First-principles data

[RPA@r2SCAN] 1T-NiTe2 (P-3m1): energy relative to the R-3m structure = -65.48 meV/atom
[HSE] orthorhombic Ba2AuN (Cmcm) (remark: doubtful: it includes the strain energy of another functional's geometry): energy relative to the R-3m structure = 5.19 meV/atom